Computed values

At the BEEF-vdW level, Cu3Te2 in Cmcm (constrained to the Pd3Te2 lattice) shows a calculated band gap of 0.0 eV.
According to DFT (LDA), Tl2NbO3F in I4mm (-1.5% uniaxial strain along [100]) has a calculated band gap of 1.7 eV.
According to DFT (LDA), S8Ta9 in P1 has a calculated band gap of 0.0 eV.
According to DFT-HSE06, AsIn8N2P3Sb2 in C2 has a calculated band gap of 0.3 eV.
According to HISS, C8H5NiS5 in P2_1 has a calculated band gap of 1.5 eV.
At the HSE12s level, CN in Pnnm (under an applied pressure of 4 GPa) shows a calculated band gap of 5.7 eV.
At the PBEsol+DMFT level, Co3MnNi2Pt2 in P-4m2 (under an applied pressure of 4 GPa) shows a calculated band gap of 0.0 eV.
According to MS2, Al6O12Te in R-3 has a calculated band gap of 4.3 eV.
According to B1WC, ClKO2 in Cmcm has a calculated band gap of 3.8 eV.
At the optB88-vdW level, Al6AsN5 in R3 ((0001) plane strained biaxially by -1%) shows a calculated band gap of 2.4 eV.
At the AM05 level, CuNiRhRu in Cmm2 shows a calculated band gap of 0.0 eV.
At the N12-SX level, ordered Zr0.5Ti0.5Si2 in P-1 shows a calculated band gap of 0.0 eV.